First-principles data

According to r2SCAN+D3(BJ)-ATM, MgB2C2 (#58) (shear strain of +1.8% between the [010] and [001] directions) has a total energy per atom referenced to zero strain of 0.640 meV per atom and a shearing stress (τ) of 1.251 GPa.

At the AM05 level, Y3CuO6 (P2/m) shows a V/N of 13 A^3/atom.

According to r²SCAN, AgAuGa2Se4 (I-4) has a V/N of 25 A^3/atom.

At the r2SCAN0 level, Sn2Pb3SeTe4 (#160) shows a computed minimum vertical band gap of 1.165 eV.